{"formula": "bare Cu2O(111)", "case": "reaction InMe3 → InMe2* + Me* (dissociative adsorption), 1.24 nm² supercell", "xc": "r²SCAN+rVV10", "remark": "the reference surface relaxed to a lower form; the surface rearranged as it relaxed", "saddle-point distance R(In···O) of the bond formed in the reaction [angstrom]": 2.28, "saddle-point distance R(C···Cu) of the bond formed in the reaction [angstrom]": 2.04, "saddle-point distance R(In···C) of the bond broken in the reaction [angstrom]": 2.37, "transition-state ν_imag (lower bound) [cm^-1]": 271}